Simulation summary

c-zirconium oxide by HSE06@PBE => calculated band gap 5.32 eV [observed: band gap 5.8 eV (cubic fluorite, indirect)]
AgCuO [Cmme] by PBEsol+D3(BJ) (remark: doubtful: it includes the strain energy of another functional's geometry) => formation energy from the elements -0.09 eV per atom
FePtNi₆ [#25], -1% biaxial strain in the (001) plane by PBE => cell volume per atom 11.6 A^3/atom
WMoN2 [P63/mmc] by r2SCAN => cell volume per atom 10.0 A^3/atom
MnVN₂ [#166], -3% uniaxial strain along [11-20], other dimensions held by MACE-MPA-0 (machine-learned potential) => energy relative to the unstrained structure 6.282 meV per atom, uniaxial tensile stress (negative in compression) -8.675 GPa
Fe₂RuPd [#47], on the lattice of Fe2CoPd by r2SCAN => net magnetization 1.50 μ_B/atom
ordered Sc₀.₆Al₀.₄N [#166], +1.6% biaxial strain in the (0001) plane by PBE => electron effective mass m* 0.35 m_0
gamma-zinc dichloride by PBE+D3(BJ) => structural energy difference relative to the Pna21 form -4.52 meV per atom
ordered AgTa₀.₅Nb₀.₅O₃ [#146] by r2SCAN (remark: doubtful: it includes the strain energy of another functional's geometry) => formation energy from the elements -2.15 eV per atom
In₄N₃P [#25] by r2SCAN => calculated band gap 0.00 eV
wurtzite SiGe [P63mc] by PET-OMat-S (machine-learned potential) => Voigt–Reuss–Hill shear modulus 52.20 GPa, aggregate Young's modulus Y (VRH) 126.0 GPa, structural energy difference relative to the Pmma form 13.47 meV per atom, ν (Hill average) 0.207, calculated Vickers hardness (empirical relation) 7.882 GPa, longitudinal acoustic velocity (polycrystalline average) 6.089 km/s
RhHgPb₄ [#97] by PBE => a-axis lattice constant 7.376 angstrom, cell length c 5.769 angstrom, crystal density 11.98 g/cm³, mean nearest-neighbour (NN) spacing 3.049 angstrom